Calculated properties

Formula & Symmetry & Case & Theory & Remark & Result \\
\hline
Ni5Ge & Cmmm & (010) surface, 15.5 Å film & DFT-r2SCAN & doubtful: it includes the strain energy of another functional's geometry & surface formation energy 2.59 J m⁻² \\
BaRu2AsP & I4mm & neutral As vacancy, 25-atom cell & DFT-HSE06 & - & mean density of states in a window of roughly ±0.4 eV centred on E_F 0.397 states/eV per atom \\
tetragonal AcZnPO(100) surface & P4/nmm & 6.1 Å film & DFT-HSE06 & - & mean nearest-neighbor separation 2.367 Å; film thickness measured between the outermost atomic centers 4.271 Å; shortest interatomic distance 2.325 Å \\
monoclinic Ca4Bi2AsPO12 & Cm & - & DFT-PBEsol & doubtful: two programs disagree under PBEsol & m_h* (harmonic average over directions) 8.023 m₀ \\